cubic Ne in Fm$\bar{3}$m by HSE06+D3 (remark: doubtful: the pseudopotential, basis or grid may have caused an error) → shear modulus (Hill average) 2.28 GPa, Young's modulus (Hill average) 5.92 GPa, elastic constant C11 6.73 GPa, elastic constant C12 3.92 GPa, elastic constant C44 3.16 GPa
cubic Ir$_7$Hg in Fm$\bar{3}$m by DFT-r2SCAN → shear modulus (Hill average) 161.4 GPa, Young's modulus (Hill average) 415.5 GPa, elastic constant C11 487.9 GPa, elastic constant C12 243.8 GPa, elastic constant C44 194.7 GPa, Poisson's ratio (Hill average) 0.287
tetragonal ZrCdAl$_2$ in P4/mmm, cell parameters taken from ZrGaAl$_2$ by MACE-MPA-0 (machine-learned potential) → shear modulus (Hill average) 88.59 GPa, Young's modulus (Hill average) 225.3 GPa, elastic constant C11 268.1 GPa, elastic constant C12 158.1 GPa, elastic constant C13 102.2 GPa, elastic constant C33 234.2 GPa
In3AlSb2As2 in P3m1 by PET-MAD-S 1.6 (machine-learned potential) → shear modulus (Hill average) 24.43 GPa, Young's modulus (Hill average) 63.22 GPa, elastic constant C11 85.32 GPa, elastic constant C12 36.95 GPa, elastic constant C13 28.23 GPa, elastic constant C33 103.3 GPa